We ran r2SCAN meta-GGA on Sr2RhTiO6 (C2/m) and found that its Sr 4d partial density of states at the Fermi level per eV per Sr atom is 0.038, its Rh 4d partial density of states at the Fermi level per eV per Rh atom is 1.49, its Ti 3d partial density of states at the Fermi level per eV per Ti atom is 0.030 and its O 2p partial density of states at the Fermi level per eV per O atom is 0.22. We ran r2SCAN meta-GGA on Mg5 P1 Rh6 (Immm) and found that its Rh 4d partial density of states at the Fermi level per eV per Rh atom is 0.39 and its P 3p partial density of states at the Fermi level per eV per P atom is 0.20. When V2IrC (R-3m) is calculated with r2SCAN meta-GGA, the V 3d partial density of states at the Fermi level per eV per V atom is 1.01, the Ir 5d partial density of states at the Fermi level per eV per Ir atom is 0.69 and the C 2p partial density of states at the Fermi level per eV per C atom is 0.061. We ran r2SCAN meta-GGA on Al1 Au3 Ca2 (Fmmm) and found that its Ca 3d partial density of states at the Fermi level per eV per Ca atom is 0.43, its Au 5d partial density of states at the Fermi level per eV per Au atom is 0.077 and its Al 3p partial density of states at the Fermi level per eV per Al atom is 1.14. When Al7 V3 (C2/m) is calculated with r2SCAN meta-GGA, the V 3d partial density of states at the Fermi level per eV per V atom is 1.06 and the Al 3p partial density of states at the Fermi level per eV per Al atom is 0.13. When ScTiRu2 (P4/mmm) is calculated with r2SCAN meta-GGA, the Sc 3d partial density of states at the Fermi level per eV per Sc atom is 0.27, the Ti 3d partial density of states at the Fermi level per eV per Ti atom is 0.45 and the Ru 4d partial density of states at the Fermi level per eV per Ru atom is 0.26. We ran r2SCAN meta-GGA on Au4 Ga1 Zn2 (Cmcm) and found that its Au 5d partial density of states at the Fermi level per eV per Au atom is 0.076, its Zn 3d partial density of states at the Fermi level per eV per Zn atom is 0.006, its Ga 4s partial density of states at the Fermi level per eV per Ga atom is 0.11 and its Ga 4p partial density of states at the Fermi level per eV per Ga atom is 0.41. We ran r2SCAN meta-GGA on As1 La6 Mg23 (Fm-3m) and found that its La 5d partial density of states at the Fermi level per eV per La atom is 1.59, its La 4f partial density of states at the Fermi level per eV per La atom is 0.10, its As 4s partial density of states at the Fermi level per eV per As atom is 0.009 and its As 4p partial density of states at the Fermi level per eV per As atom is 0.053. When B2 Ca2 Rh5 Ti1 (P4/mbm) is calculated with r2SCAN meta-GGA, the Ca 3d partial density of states at the Fermi level per eV per Ca atom is 0.14, the Ti 3d partial density of states at the Fermi level per eV per Ti atom is 0.51, the Rh 4d partial density of states at the Fermi level per eV per Rh atom is 0.21 and the B 2p partial density of states at the Fermi level per eV per B atom is 0.20. When MnNiIr6 (P4/mmm) is calculated with r2SCAN meta-GGA, the Mn 3d partial density of states at the Fermi level per eV per Mn atom is 0.57, the Ni 3d partial density of states at the Fermi level per eV per Ni atom is 0.61 and the Ir 5d partial density of states at the Fermi level per eV per Ir atom is 0.88. We ran r2SCAN meta-GGA on Y3AgIn (Cmcm) and found that its Y 4d partial density of states at the Fermi level per eV per Y atom is 0.77, its Ag 4d partial density of states at the Fermi level per eV per Ag atom is 0.069, its In 5s partial density of states at the Fermi level per eV per In atom is 0.011 and its In 5p partial density of states at the Fermi level per eV per In atom is 0.19. When La2 Rh3 Si1 (R-3m) is calculated with r2SCAN meta-GGA, the La 5d partial density of states at the Fermi level per eV per La atom is 0.38, the La 4f partial density of states at the Fermi level per eV per La atom is 0.074, the Rh 4d partial density of states at the Fermi level per eV per Rh atom is 0.32 and the Si 3p partial density of states at the Fermi level per eV per Si atom is 0.36. When Ca1 Mg3 Sn2 (C2/m) is calculated with r2SCAN meta-GGA, the Ca 3d partial density of states at the Fermi level per eV per Ca atom is 0.21, the Sn 5s partial density of states at the Fermi level per eV per Sn atom is 0.011 and the Sn 5p partial density of states at the Fermi level per eV per Sn atom is 0.55. We ran r2SCAN meta-GGA on Y6Pd2Si (P-62m) and found that its Y 4d partial density of states at the Fermi level per eV per Y atom is 0.59, its Pd 4d partial density of states at the Fermi level per eV per Pd atom is 0.089 and its Si 3p partial density of states at the Fermi level per eV per Si atom is 0.22. When In1 La2 Pd4 Sb3 (P-4m2) is calculated with r2SCAN meta-GGA, the La 5d partial density of states at the Fermi level per eV per La atom is 0.50, the La 4f partial density of states at the Fermi level per eV per La atom is 0.10, the Pd 4d partial density of states at the Fermi level per eV per Pd atom is 0.22, the In 5s partial density of states at the Fermi level per eV per In atom is 0.097, the In 5p partial density of states at the Fermi level per eV per In atom is 0.30 and the Sb 5s partial density of states at the Fermi level per eV per Sb atom is 0.030. We ran r2SCAN meta-GGA on Ba4 Ga1 Sn1 (P-1) and found that its Ba 5d partial density of states at the Fermi level per eV per Ba atom is 0.31, its Ga 4s partial density of states at the Fermi level per eV per Ga atom is 0.008, its Ga 4p partial density of states at the Fermi level per eV per Ga atom is 0.36, its Sn 5s partial density of states at the Fermi level per eV per Sn atom is 0.010 and its Sn 5p partial density of states at the Fermi level per eV per Sn atom is 0.14. When Bi1 Ir1 Sc4 (P21/m) is calculated with r2SCAN meta-GGA, the Sc 3d partial density of states at the Fermi level per eV per Sc atom is 0.86, the Ir 5d partial density of states at the Fermi level per eV per Ir atom is 0.22, the Bi 6s partial density of states at the Fermi level per eV per Bi atom is 0.020 and the Bi 6p partial density of states at the Fermi level per eV per Bi atom is 0.11. When Ca4 Rh1 (Cmce) is calculated with r2SCAN+rVV10, the Ca 3d partial density of states at the Fermi level per eV per Ca atom is 0.46 and the Rh 4d partial density of states at the Fermi level per eV per Rh atom is 0.099. We ran r2SCAN meta-GGA on Ag1 Al5 (Pmmm) and found that its Ag 4d partial density of states at the Fermi level per eV per Ag atom is 0.088 and its Al 3p partial density of states at the Fermi level per eV per Al atom is 0.26. We ran r2SCAN meta-GGA on Lu1 Os2 (P63/mmc) and found that its Lu 5d partial density of states at the Fermi level per eV per Lu atom is 0.40, its Lu 4f partial density of states at the Fermi level per eV per Lu atom is 0.009 and its Os 5d partial density of states at the Fermi level per eV per Os atom is 1.13. When B4 Cu1 Pd12 (Im-3) is calculated with r2SCAN meta-GGA, the Pd 4d partial density of states at the Fermi level per eV per Pd atom is 0.30, the Cu 3d partial density of states at the Fermi level per eV per Cu atom is 0.28 and the B 2p partial density of states at the Fermi level per eV per B atom is 0.29. We ran r2SCAN meta-GGA on Co2 Cu1 Ni1 (P4mm) and found that its Co 3d partial density of states at the Fermi level per eV per Co atom is 0.56, its Ni 3d partial density of states at the Fermi level per eV per Ni atom is 0.52 and its Cu 3d partial density of states at the Fermi level per eV per Cu atom is 0.14. When Ir3 Mn1 Si4 Y2 (P-4m2) is calculated with r2SCAN meta-GGA, the Y 4d partial density of states at the Fermi level per eV per Y atom is 0.66, the Mn 3d partial density of states at the Fermi level per eV per Mn atom is 0.61, the Ir 5d partial density of states at the Fermi level per eV per Ir atom is 0.44 and the Si 3p partial density of states at the Fermi level per eV per Si atom is 0.33. We ran r2SCAN meta-GGA on Co1 Si2 Zr3 (Pnma) and found that its Zr 4d partial density of states at the Fermi level per eV per Zr atom is 0.67, its Co 3d partial density of states at the Fermi level per eV per Co atom is 0.71 and its Si 3p partial density of states at the Fermi level per eV per Si atom is 0.15.